Computed values

| Formula | Symmetry | Functional | Remark | Result |
|---|---|---|---|---|
| V3Si5Ge | C2 | DFT (PBEsol) | - | computed band gap 0.00 eV |
| NaY2AgSe4 | P2/m | WC | doubtful | reciprocal of the direction-averaged inverse hole effective mass 0.382 m0 |
| TiIrCuAl6 | P4mm | DFT (LDA) | - | DOS near EF (about ±0.2 eV) 0.410 states/eV per atom |
| BaAl2TiO6 | R-3 | DFT (PBEsol) | - | bulk modulus B0 117 GPa |